PbO (Aem2)
functional: HSE
computed energy band gap: 2.55 eV
experimental value: PbO (tetragonal, P4/nmm): band gap = 1.9 eV (indirect)

BaPtSi3 (I4mm)
functional: r²SCAN
shear modulus G: 58 GPa
Young's modulus E: 145 GPa

Ni3Pb2S2 (I213)
functional: GGA-PBE
net spin moment: 0.00 μB per atom

SbO2F (C2/m)
functional: r2SCAN+rVV10
ΔHf: -1.72 eV per atom